First-principles data

Q: What does r2SCAN+rVV10//rev-vdW-DF2 give for splitting of chemisorbed SiCl4 into adsorbed SiCl3 and a chlorine adatom on Si-terminated NiSi2(111) (remark: not checked against measurements)?
A: The reaction energy with each species adsorbed separately is -1.16 eV.

Task: estimate the r2SCAN on HSE06 geometries result for the phosphorus–phosphorus complex (P_Si–P_Si) in alpha-quartz SiO2 (charge +1, spin 1/2, about C1 symmetry, nucleus: P with 4 O at 1.56 to 1.93 Å, part of the defect and with the most spin) (remark: this charge is never the stable one).
Answer: integrated spin magnetization in the atom's Voronoi volume 0.537 electrons

Task: estimate the r2SCAN+rVV10//rev-vdW-DF2 result for SiH2I* → SiHI* + H* on the Si-terminated tetragonal WSi2(112) surface (remark: the same calculation in rev-vdW-DF2 missed its lab check).
Answer: E_a from the adsorbed reactant 0.53 eV

Task: estimate the LAK ΔSCF on r2SCAN geometries result for an O atom (of a hydroxyl; neighbours Zn at 1.95 Å (which has 3 O), In at 2.13 Å (4 O); H at 0.974 Å; 0.97 Å from the defect) at an O vacancy holding two H (charge +2; as one H on metal and a hydroxyl; the missing O was bonded to 2 In and 1 Ga; nearest metals Ga at 1.7 Å, In at 2.0 Å, In at 2.3 Å, In at 3.6 Å and Zn at 4.6 Å) in InGaZnO4 in a low-density amorphous state at 4.75 g/cm³ (remark: a learned potential made the glass; without the cell's charged background, about 0.2 eV higher per unit of positive charge).
Answer: O 1s BE shift vs. mean O BE of the defect-free film 1.80 eV